GGA-PBEsol run on (001)-oriented lacunar spinel GeSe8V4 surface, 5.0 Å thick film finished: mean nearest-neighbor separation = 2.418 Å, z_max − z_min of the slab's atomic positions = 3.022 Å, shortest interatomic distance d_min = 2.384 Å
r²SCAN run on (001)-oriented BNZr2 surface (No. 63), 8.0 Å thick film finished: mean nearest-neighbor separation = 2.085 Å, z_max − z_min of the slab's atomic positions = 6.596 Å, shortest interatomic distance d_min = 1.732 Å
r²SCAN run on HfRuPdGa (I-4m2), (100) surface, 10.5 Å film finished: mean nearest-neighbor separation = 2.678 Å, z_max − z_min of the slab's atomic positions = 8.616 Å, shortest interatomic distance d_min = 2.618 Å
r²SCAN run on Sc3HfCu2 (P4/mmm), (110) surface, 6.8 Å film finished: mean nearest-neighbor separation = 2.752 Å, z_max − z_min of the slab's atomic positions = 4.673 Å, shortest interatomic distance d_min = 2.649 Å
r²SCAN run on (110)-oriented La2NiY surface (No. 99), 9.8 Å thick film finished: mean nearest-neighbor separation = 2.811 Å, z_max − z_min of the slab's atomic positions = 7.729 Å, shortest interatomic distance d_min = 2.630 Å
r²SCAN run on (11-20)-oriented Al5CoCu surface (No. 160), 5.6 Å thick film finished: mean nearest-neighbor separation = 2.481 Å, z_max − z_min of the slab's atomic positions = 4.307 Å, shortest interatomic distance d_min = 2.373 Å
GGA-PBEsol run on (11-20)-oriented AlO6RuSr surface (No. 149), 5.0 Å thick film finished: mean nearest-neighbor separation = 1.853 Å, z_max − z_min of the slab's atomic positions = 6.384 Å, shortest interatomic distance d_min = 1.663 Å
r²SCAN run on (110)-oriented La3ScZn4 surface (No. 123), 12.3 Å thick film finished: mean nearest-neighbor separation = 3.008 Å, z_max − z_min of the slab's atomic positions = 10.51 Å, shortest interatomic distance d_min = 2.756 Å
GGA-PBEsol run on (10-11)-oriented hexagonal close-packed Sn surface, 10.2 Å thick film finished: mean nearest-neighbor separation = 3.192 Å, z_max − z_min of the slab's atomic positions = 7.894 Å, shortest interatomic distance d_min = 3.171 Å
r²SCAN run on (001)-oriented FeSc4Te surface (No. 15), 10.1 Å thick film finished: mean nearest-neighbor separation = 2.559 Å, z_max − z_min of the slab's atomic positions = 8.982 Å, shortest interatomic distance d_min = 2.309 Å
r²SCAN run on (10-10)-oriented Pd2Te3 surface (No. 164), 3.5 Å thick film finished: mean nearest-neighbor separation = 2.656 Å, z_max − z_min of the slab's atomic positions = 2.121 Å, shortest interatomic distance d_min = 2.625 Å
r²SCAN run on (001)-oriented C2NbTa surface (No. 141), 11.1 Å thick film finished: mean nearest-neighbor separation = 2.179 Å, z_max − z_min of the slab's atomic positions = 9.115 Å, shortest interatomic distance d_min = 2.082 Å